Computed values

## La2Au2GeIn [P3m1, No. 156]
r²SCAN results
density of states within about 0.2 eV of the Fermi level: 0.544 states/eV per atom

## CoAgAl [I4mm, No. 107], [001] axis strained uniaxially by +0.8%
rev-vdW-DF2 results
remark: doubtful
density of states within about 0.2 eV of the Fermi level: 0.474 states/eV per atom

## CuSe, freestanding sheet
PBEsol+SOC results
density of states within about 0.2 eV of the Fermi level: 0.735 states/eV per atom

## LuNbO2 [R-3m]
revPBE results
density of states within about 0.2 eV of the Fermi level: 0.409 states/eV per atom
mean Fermi velocity: 5.964 10⁵ m/s

## NaNdZr2O6 [Fm-3m], at 20 GPa
WC results
density of states within about 0.2 eV of the Fermi level: 0.795 states/eV per atom
spin polarisation near the Fermi level: 97.58 %
largest spin moment on one atom: 3.073 μB

## Nd2O2Se [P-3m1, No. 164], (0001) biaxial strain, ε = +1%
PBEsol results
density of states within about 0.2 eV of the Fermi level: 4.997 states/eV per atom
spin polarisation near the Fermi level: 100 %
largest spin moment on one atom: 3.019 μB

## Ga2CO [P-6m2]
PBE results
density of states within about 0.2 eV of the Fermi level: 0.087 states/eV per atom

## AlC [P63/mmc, No. 194]
BLYP results
density of states within about 0.2 eV of the Fermi level: 0.572 states/eV per atom
mean Fermi velocity: 4.912 10⁵ m/s

## MoMn5Ir2 [Amm2, No. 38], (010) biaxial strain, ε = +0.8%
BLYP results
density of states within about 0.2 eV of the Fermi level: 1.151 states/eV per atom

## VIr3 [Pm-3m, No. 221]
SCAN results
density of states within about 0.2 eV of the Fermi level: 0.456 states/eV per atom
mean Fermi velocity: 5.417 10⁵ m/s

## TaWMo6 [Pm, No. 6], under biaxial strain of +1% in the (001) plane, other dimensions fixed
AM05 results
density of states within about 0.2 eV of the Fermi level: 0.543 states/eV per atom

## PdNiTe4 [P2/m, No. 10]
vdW-DF-C09 results
density of states within about 0.2 eV of the Fermi level: 0.493 states/eV per atom
shear modulus (Hill average): 30.43 GPa
Young's modulus (Hill average): 79.67 GPa